Calculated properties

Calculations on AlInPSb (Cm, no. 8) with LDA yield a formation energy per atom of -0.2 eV/atom.
Calculations on Ag2BiGaO4 (P-3m1, no. 164) with MS-B86bl yield an average electron effective mass of 0.36 m_0.
Calculations on MoCu2 (P6/mmm) with MACE-MPA-0 (machine-learned potential) yield an elastic constant C44 of 54.44 GPa, a Poisson's ratio (Voigt–Reuss–Hill average) of 0.337, a longitudinal sound speed in the polycrystalline material of 5.754 km s⁻¹, a transverse acoustic velocity vT in polycrystalline form of 2.852 km s⁻¹ and an elastic Debye temperature θD of 405.3 K.
Calculations on GaAlAsSb (Pmc21) (+1% biaxial strain in the (100) plane) with PET-MAD-S 1.6+D3(BJ) (machine-learned potential) yield a strain-induced change in total energy of 2.094 meV/atom and an average in-plane stress (tensile positive) of 1.285 GPa.
With r2SCAN, we obtain for AlGaN2 (Pmmn, no. 59) (-3% biaxial strain parallel to (100)) a lattice parameter a of 2.958 Å, a unit-cell parameter b of 4.004 Å, a cell parameter along the c axis of 5.679 Å, a calculated density of 6.157 g/cm3, a mean nearest-neighbor separation of 2.002 Å and a min. N–1NN distance of 2.002 Å.
Calculations on S7SeSn2Ta2 (P3m1, no. 156) (uniaxial strain ∥ [11-20]: +1.5%, transverse dimensions constant) with r²SCAN+SOC yield a density of electronic states g(E) within roughly 0.4 eV on either side of the Fermi level of 0.315 states/eV per atom.
Calculations on BW (I41/amd, no. 141) (lattice parameters set to VB values) with HSE06 yield a density of electronic states g(E) within roughly 0.2 eV on either side of the Fermi level of 0.209 states/eV per atom.
Calculations on β-Si3N4 (P63/m) (-1% uniaxial strain along [0001]) with r2SCAN yield a lattice parameter a of 7.619 Å, a cell parameter along the c axis of 2.877 Å, a calculated density of 3.221 g/cm3, a mean nearest-neighbor separation of 1.729 Å, a min. Si–1NN distance of 1.729 Å and a first-shell Si bond distance (max.) of 1.734 Å. As measured, unstrained Si3N4 (β, P63/m) has a = 7.61, c = 2.91 Å and a density of 3.1 g/cm³ (ceramic, hot-pressed).
Calculations on GeSi5 (P3m1, no. 156) with LDA yield a computed band-gap energy of 0.5 eV.
Calculations on As2HgMgP2Sn2 (C2, no. 5) with PBEsol yield an atomic volume of 26 Å3/atom.
Calculations on Cd3MgSe3Te (P3m1, no. 156) with PET-MAD-S 1.6 (machine-learned potential) yield an atomic volume of 30 Å3/atom.
With MACE-MPA-0 (machine-learned potential), we obtain for CrSn4 (Im-3m, no. 229) a formation energy per atom of 0.1 eV/atom.